r2SCAN+rVV10 run on TiN (100) surface, bare before adsorption, with 5.6 × 10¹⁴ O atoms/cm² adsorbed, removal of one surface atom as NO(g), 0.71 nm² surface cell (remark: not checked against measurements; a rebuilt layer, which a real surface needn't reach; an upper bound) finished: energy cost of removal at the easiest site found, with any ligands abstracted from the surface = 6.56 eV
rev-vdW-DF2 run on RuO adsorbed on Ru(0001) precovered with 5.9 N per nm², 1.02 nm² cell finished: net adsorbate charge (Bader partitioning of the electron density) = 0.56 e, work function change upon adsorption, ΔΦ = 0.12 eV, largest harmonic frequency of the adsorbed species = 929 cm⁻¹